Calculated properties

Calculations on ordered NaCdAs0.25P0.75 [P-43m] with LDA yield a formation energy from the elements of -0.33 eV/atom.

With r2SCAN, we obtain for a neutral Ni-on-Mo antisite in Mo2RhNi [Pmmm] (32-atom cell) a DOS near E_F (about ±0.4 eV) of 0.831 states/eV per atom.